Simulation summary

Ir_Si defect 3.5 Å beneath the Ni-terminated (100) surface of δ-Ni2Si, axes b < a < c by rev-vdW-DF2 → Ir z-coordinate relative to the top atoms of the clean slab (positive towards vacuum) -3.76 Å, deviation of the iridium atom from the regular lattice position 0.27 Å, d_min(Ir–Ni) 2.42 Å, d_min(Ir–Si) 2.57 Å, Ir Bader charge -0.52 e, maximal displacement magnitude among host atoms 0.35 Å
amorphous HfO2 film on a monolayer of WS2, O atom (bonded to 2 Hf at 1.89 to 2.07 Å with an angle of 144°; 0.0 Å from the defect's centre; 2.0 Å into the amorphous HfO2 from the interface) at an O dangling bond (backed by one Hf) (charge -1; 2.0 Å into the amorphous HfO2 from the interface) in a stack by HSE06 ΔSCF on HSE06+D3(BJ) geometries (remark: atoms' shifts narrowly missed their lab check; one small model of the interface) → O 1s CLS vs. the same atom with the defect absent -1.55 eV